First-principles data

[r²SCAN] Co1 Si2 (#225), titanium diffusion via vacancies, replacing cobalt, with a cobalt-site vacancy as its partner (remark: this method missed its lab check; an upper bound): activation energy for diffusion with a frozen-in vacancy concentration = 1.20 eV
[PBEsol on r²SCAN geometries] N2 Ta1 Ti1 (#141), copper diffusion via vacancies, alloy with ordered site occupancy, diffusing atom at a N lattice site, forming a pair with a missing N atom (remark: the same calculation in r2SCAN missed its lab check): activation energy for diffusion with a frozen-in vacancy concentration = 1.95 eV
[PBEsol on r²SCAN geometries] Al2 Cu1 (#140), chromium diffusion via vacancies, replacing aluminum, with an aluminum-site vacancy as its partner (remark: the same calculation in r2SCAN missed its lab check; an upper bound): activation energy for diffusion with a frozen-in vacancy concentration = 0.64 eV
[PBEsol on r²SCAN geometries] Ta2N (P-31m), Sn migration by the vacancy mechanism, on Ta's site, paired with a vacancy of Ta (remark: the same calculation in r2SCAN missed its lab check): activation energy for diffusion with a frozen-in vacancy concentration = 3.39 eV
[optB86b-vdW on r²SCAN geometries] Mo2 N1 (#141), nickel diffusion via vacancies, replacing molybdenum, with a molybdenum-site vacancy as its partner (remark: the same calculation in r2SCAN missed its lab check; the host's order may not be its lowest; the perfect host can distort, which makes this less sure; may not be converged with the cell's size; a lower path may be missing): activation energy for diffusion with a frozen-in vacancy concentration = 2.63 eV
[r²SCAN] HfN (Fm-3m), Zn migration by the vacancy mechanism, on Hf's site, paired with a vacancy of Hf (remark: this method missed its lab check): activation energy for diffusion with a frozen-in vacancy concentration = 3.76 eV
[optB86b-vdW on r²SCAN geometries] N1 Zr1 (#225), nickel diffusion via vacancies, replacing zirconium, with a zirconium-site vacancy as its partner (remark: the same calculation in r2SCAN missed its lab check): activation energy for diffusion with a frozen-in vacancy concentration = 2.63 eV
[r²SCAN] Al1 Ni1 (#221), sodium diffusion via vacancies, replacing aluminum, with an aluminum-site vacancy as its partner (remark: this method missed its lab check; an upper bound): activation energy for diffusion with a frozen-in vacancy concentration = 1.98 eV
[r²SCAN] N1 Nb2 (#162), nickel diffusion via vacancies, replacing niobium, with a niobium-site vacancy as its partner (remark: this method missed its lab check): activation energy for diffusion with a frozen-in vacancy concentration = 2.55 eV
[RPBE on r²SCAN geometries] N1 Ta1 (#187), copper diffusion via vacancies, replacing nitrogen, with a nitrogen-site vacancy as its partner (remark: the same calculation in r2SCAN missed its lab check; may not be converged with the cell's size): activation energy for diffusion with a frozen-in vacancy concentration = 2.12 eV
[r²SCAN] C1 Ta1 (#225), cobalt diffusion via vacancies, replacing carbon, with a carbon-site vacancy as its partner (remark: this method missed its lab check): activation energy for diffusion with a frozen-in vacancy concentration = 2.51 eV
[RPBE on r²SCAN geometries] C1 W1 (#187), silicon diffusion via vacancies, replacing carbon, with a carbon-site vacancy as its partner (remark: the same calculation in r2SCAN missed its lab check): activation energy for diffusion with a frozen-in vacancy concentration = 3.10 eV
[RPBE on r²SCAN geometries] N1 Nb1 (#187), ruthenium diffusion via vacancies, replacing niobium, with a niobium-site vacancy as its partner (remark: the same calculation in r2SCAN missed its lab check): activation energy for diffusion with a frozen-in vacancy concentration = 1.97 eV
[PBEsol on r²SCAN geometries] WSi2 (I4/mmm), Pt migration by the vacancy mechanism, on W's site, paired with a vacancy of W (remark: the same calculation in r2SCAN missed its lab check; may not be converged with the cell's size; an upper bound): activation energy for diffusion with a frozen-in vacancy concentration = 6.22 eV
[r²SCAN] N1 Ti1 (#225), zinc diffusion via vacancies, replacing nitrogen, with a nitrogen-site vacancy as its partner (remark: this method missed its lab check): activation energy for diffusion with a frozen-in vacancy concentration = 2.83 eV
[optB86b-vdW on r²SCAN geometries] Al1 N2 Ti1 (#141), cobalt diffusion via vacancies, alloy with ordered site occupancy, diffusing atom at a N lattice site, forming a pair with a missing N atom (remark: the same calculation in r2SCAN missed its lab check; a lower path may be missing): activation energy for diffusion with a frozen-in vacancy concentration = 2.39 eV